Computed values

Compound & Case & Theory & Remark & Mean energy of the lowest Zr d manifold in the conduction band above the VB edge [eV] & Lower band edge of the lowest Zr d resonance in the conduction band, referenced to the valence band maximum [eV] & E_top of the lowest Zr d level in the CB above Ev [eV] & Percent occupancy of the lowest Zr d resonant level in the conduction band [%] & Zr contribution to the lowest Zr d level in the conduction band [%] \\
\hline
rutile GeO2 (P42/mnm) with Zr on 4.17% of the Ge sites (1.5×10²¹ cm⁻³) & periodic array of neutral dopants, at the undoped r2SCAN lattice, no spin-orbit coupling & HSE06 on r2SCAN geometries & not checked against measurements & 5.67 & 5.61 & 5.70 & 0.0 & 65 \\